DFT results

Task: estimate the DFT (r2SCAN) result for Cu<sub>2</sub>GeLaSiY (P3m1, no. 156).
Answer: imaginary dielectric function ε<sub>2</sub> (interband only) at 0.5 eV 14, imaginary dielectric function ε<sub>2</sub> (interband only) at 0.75 eV 18, imaginary dielectric function ε<sub>2</sub> (interband only) at 1 eV 36, imaginary dielectric function ε<sub>2</sub> (interband only) at 1.25 eV 29, imaginary dielectric function ε<sub>2</sub> (interband only) at 1.5 eV 27 and imaginary dielectric function ε<sub>2</sub> (interband only) at 2 eV 13

Task: estimate the DFT (r2SCAN) result for B<sub>4</sub>MnTa (P6/mmm, no. 191).
Answer: imaginary dielectric function ε<sub>2</sub> (interband only) at 0.5 eV 41, imaginary dielectric function ε<sub>2</sub> (interband only) at 0.75 eV 28, imaginary dielectric function ε<sub>2</sub> (interband only) at 1 eV 22, imaginary dielectric function ε<sub>2</sub> (interband only) at 1.25 eV 20, imaginary dielectric function ε<sub>2</sub> (interband only) at 1.5 eV 20 and imaginary dielectric function ε<sub>2</sub> (interband only) at 2 eV 16

Q: What does r2SCAN+U give for CrO<sub>4</sub>Rh (I4<sub>1</sub>md, no. 109)?
A: The imaginary dielectric function ε<sub>2</sub> (interband only) at 0.5 eV is 17, the imaginary dielectric function ε<sub>2</sub> (interband only) at 0.75 eV is 12, the imaginary dielectric function ε<sub>2</sub> (interband only) at 1 eV is 14, the imaginary dielectric function ε<sub>2</sub> (interband only) at 1.25 eV is 12, the imaginary dielectric function ε<sub>2</sub> (interband only) at 1.5 eV is 6.9 and the imaginary dielectric function ε<sub>2</sub> (interband only) at 2 eV is 3.8.

Task: estimate the DFT (r2SCAN) result for Al<sub>11</sub>MgRh (C2/m, no. 12).
Answer: imaginary dielectric function ε<sub>2</sub> (interband only) at 0.5 eV 204, imaginary dielectric function ε<sub>2</sub> (interband only) at 0.75 eV 122, imaginary dielectric function ε<sub>2</sub> (interband only) at 1 eV 84, imaginary dielectric function ε<sub>2</sub> (interband only) at 1.25 eV 57, imaginary dielectric function ε<sub>2</sub> (interband only) at 1.5 eV 43 and imaginary dielectric function ε<sub>2</sub> (interband only) at 2 eV 31

Q: What does DFT (r2SCAN) give for Sr4Pd4Al (P42/n)?
A: The imaginary dielectric function ε<sub>2</sub> (interband only) at 3 eV is 5.6 and the imaginary dielectric function ε<sub>2</sub> (interband only) at 5 eV is 3.8.

Q: What does DFT (r2SCAN) give for GeSi<sub>3</sub>Y<sub>4</sub> (Pmm2, no. 25)?
A: The imaginary dielectric function ε<sub>2</sub> (interband only) at 3 eV is 15 and the imaginary dielectric function ε<sub>2</sub> (interband only) at 5 eV is 8.7.

Task: estimate the DFT (r2SCAN) result for BaCaAu4In2 (No. 166).
Answer: imaginary dielectric function ε<sub>2</sub> (interband only) at 3 eV 7.3 and imaginary dielectric function ε<sub>2</sub> (interband only) at 5 eV 5.1

Q: What does DFT (r2SCAN) give for Sc<sub>3</sub>Y<sub>2</sub> (R-3m, no. 166)?
A: The imaginary dielectric function ε<sub>2</sub> (interband only) at 3 eV is 10 and the imaginary dielectric function ε<sub>2</sub> (interband only) at 5 eV is 2.8.

Q: What does DFT (r2SCAN) give for AlN<sub>2</sub>Zr<sub>4</sub> (Cmcm, no. 63)?
A: The imaginary dielectric function ε<sub>2</sub> (interband only) at 0.5 eV is 43, the imaginary dielectric function ε<sub>2</sub> (interband only) at 0.75 eV is 35, the imaginary dielectric function ε<sub>2</sub> (interband only) at 1 eV is 28, the imaginary dielectric function ε<sub>2</sub> (interband only) at 1.25 eV is 24, the imaginary dielectric function ε<sub>2</sub> (interband only) at 1.5 eV is 24 and the imaginary dielectric function ε<sub>2</sub> (interband only) at 2 eV is 17.

Task: estimate the DFT (r2SCAN) result for YPd2Pt (P4/mmm).
Answer: imaginary dielectric function ε<sub>2</sub> (interband only) at 0.5 eV 6.7, imaginary dielectric function ε<sub>2</sub> (interband only) at 0.75 eV 5.6, imaginary dielectric function ε<sub>2</sub> (interband only) at 1 eV 6.3, imaginary dielectric function ε<sub>2</sub> (interband only) at 1.25 eV 6.8, imaginary dielectric function ε<sub>2</sub> (interband only) at 1.5 eV 12 and imaginary dielectric function ε<sub>2</sub> (interband only) at 2 eV 20

Q: What does r2SCAN+rVV10 give for Bi<sub>2</sub>In<sub>6</sub>Pd (P-62m, no. 189)?
A: The imaginary dielectric function ε<sub>2</sub> (interband only) at 0.5 eV is 99, the imaginary dielectric function ε<sub>2</sub> (interband only) at 0.75 eV is 87, the imaginary dielectric function ε<sub>2</sub> (interband only) at 1 eV is 81, the imaginary dielectric function ε<sub>2</sub> (interband only) at 1.25 eV is 65, the imaginary dielectric function ε<sub>2</sub> (interband only) at 1.5 eV is 43 and the imaginary dielectric function ε<sub>2</sub> (interband only) at 2 eV is 31.

Task: estimate the DFT (r2SCAN) result for La<sub>4</sub>Rh<sub>3</sub> (R-3m, no. 166).
Answer: imaginary dielectric function ε<sub>2</sub> (interband only) at 0.5 eV 56, imaginary dielectric function ε<sub>2</sub> (interband only) at 0.75 eV 37, imaginary dielectric function ε<sub>2</sub> (interband only) at 1 eV 34, imaginary dielectric function ε<sub>2</sub> (interband only) at 1.25 eV 29, imaginary dielectric function ε<sub>2</sub> (interband only) at 1.5 eV 23 and imaginary dielectric function ε<sub>2</sub> (interband only) at 2 eV 17

Q: What does DFT (r2SCAN) give for AuBaIn<sub>2</sub>Pd (P4/nmm, no. 129)?
A: The imaginary dielectric function ε<sub>2</sub> (interband only) at 0.5 eV is 63, the imaginary dielectric function ε<sub>2</sub> (interband only) at 0.75 eV is 56, the imaginary dielectric function ε<sub>2</sub> (interband only) at 1 eV is 40, the imaginary dielectric function ε<sub>2</sub> (interband only) at 1.25 eV is 25, the imaginary dielectric function ε<sub>2</sub> (interband only) at 1.5 eV is 21 and the imaginary dielectric function ε<sub>2</sub> (interband only) at 2 eV is 13.

Task: estimate the DFT (r2SCAN) result for Co<sub>3</sub>Ni (P4/mmm, no. 123).
Answer: imaginary dielectric function ε<sub>2</sub> (interband only) at 3 eV 16 and imaginary dielectric function ε<sub>2</sub> (interband only) at 5 eV 4.0

Q: What does DFT (r2SCAN) give for GeV<sub>3</sub> (P4/mmm, no. 123)?
A: The imaginary dielectric function ε<sub>2</sub> (interband only) at 3 eV is 17 and the imaginary dielectric function ε<sub>2</sub> (interband only) at 5 eV is 11.

Q: What does DFT (r2SCAN) give for Ag<sub>3</sub>Mg<sub>3</sub>Zn<sub>2</sub> (Immm, no. 71)?
A: The imaginary dielectric function ε<sub>2</sub> (interband only) at 3 eV is 7.6 and the imaginary dielectric function ε<sub>2</sub> (interband only) at 5 eV is 2.0.